Calculated properties

La₂Hf₂O₇(110)/Al(110); r2SCAN+rVV10 (remark: this method missed its lab check); out-of-plane electronic dielectric constant of the film: 4.33
substitutional Pb on the Ge site at the GaAs/Ge(001) interface, 0.78×10¹⁴ atoms/cm²; DFT-r2SCAN; segregation energy from bulk Ge: -0.24 eV; band offset shift (GaAs − Ge): 0.03 eV
WSi₂(001)/CuPN₂(101); r2SCAN+rVV10 (remark: this method failed a lab check: work of separation); W_sep: 2.86 J/m²
In₀.₃₁₂₅Al₀.₆₈₇₅As₀.₇₅Sb₀.₂₅/Ga₀.₂₅In₀.₇₅As interface on InP(001); HSE06 + SOC; electron barrier from the first layer into the second layer: -0.947 eV; hole barrier from the first layer into the second layer: -0.063 eV; computed Eg(first layer): 1.458 eV; computed Eg(second layer): 0.448 eV
WSe₂ monolayer covered by a-SiO₀.₄₄N₁.₀₄; dielectric-dependent PBE0 (remark: a learned potential made the glass; this method failed its lab check); computed gate dielectric bandgap: 5.788 eV
NiBi₂ on top of c-BN(001); r2SCAN with HSE06 band edges (remark: this method failed its lab check); n-SBH: 2.64 eV; p-SBH: 3.14 eV
a-HfO₂ with an Ag₃W overlayer; r2SCAN with HSE06 band edges (remark: a learned potential made the glass; doubtful); p-SBH: 3.834 eV
NdOBr(001)/AlSb(100) interface; r2SCAN+rVV10 with HSE06 band edges (remark: 4f levels left out); hole barrier from the film into the substrate: -2.63 eV; electron barrier from the substrate into the film: 1.31 eV
Lu(10-10)/Ag₃PS₄(110); r2SCAN+rVV10 with HSE06 band edges (remark: this method failed a lab check: a barrier's change between two metals on one substrate); n-SBH: 1.04 eV; p-SBH: 1.26 eV
P21/c Ca3WO6(10-1) on P31c Ge3N4(10-10); r2SCAN+rVV10; W_sep: 2.12 J/m²; shortest interatomic distance across the interface: 1.82 Å; interfacial dipole energy: -1.35 eV
Ce(111) deposited on B-type pentoxide-type Ta₂O₅(100); r2SCAN+rVV10; metal–substrate distance: 1.59 Å
a-Al₂O₃ with a crystalline W₃Ca overlayer, with 4.5 interfacial O atoms per nm²; DFT-r2SCAN (remark: a learned potential made the glass; this method failed its lab check); EWF: 3.250 eV
Ta₂O₅(100)/Zn₂PN₃(100) interface; r2SCAN+rVV10 with HSE06 band edges; hole barrier from the film into the substrate: -1.44 eV; electron barrier from the substrate into the film: -0.96 eV
Tm₂O₃(110)/ErNiSb(110) interface; r2SCAN+rVV10 with HSE06 band edges (remark: 4f levels left out); hole barrier from the film into the substrate: -3.89 eV; electron barrier from the substrate into the film: 1.35 eV
LaRu₂(110)/HgF₂(110); r2SCAN+rVV10 with HSE06 band edges (remark: this method failed a lab check: a barrier's change between two metals on one substrate); n-SBH: -0.30 eV; p-SBH: 2.79 eV
GaSb₀.₆₈₇₅As₀.₃₁₂₅/Ga₀.₂₅In₀.₇₅As interface on AlAs₀.₃₇₅Sb₀.₆₂₅(110); HSE06 + SOC; electron barrier from the first layer into the second layer: -0.638 eV; hole barrier from the first layer into the second layer: 0.485 eV; computed Eg(first layer): 0.573 eV; computed Eg(second layer): 0.421 eV